DFT results

Cd2K2STeSe in Cm (biaxial ε∥ = -0.75%, (001) plane) was studied in PBE0, where its theoretical energy gap equals 2.83 eV.
Within r2SCAN, Ni2IrTa in P4/mmm is found to have a mean atomic volume of 13.1 A^3/atom.